Within GGA-PBEsol, Mo1 Nb6 Pd1 in I4/mmm is found to have a density of states N(E) averaged over approximately EF ± 0.2 eV of 0.775 states/eV per atom. Zr2Si in I4/mcm (+2.4% uniaxial strain along [110]) was studied in HSE06, where its density of states N(E) averaged over approximately EF ± 0.2 eV equals 0.260 states/eV per atom. Within GGA-PBEsol, Cd1 Hg1 Se4 Sn2 in P2/m is found to have a density of states N(E) averaged over approximately EF ± 0.2 eV of 0.197 states/eV per atom. Au4 Ni1 in Immm (on the lattice of PdAu4) was studied in vdW-DF-cx, where its density of states N(E) averaged over approximately EF ± 0.2 eV equals 0.620 states/eV per atom.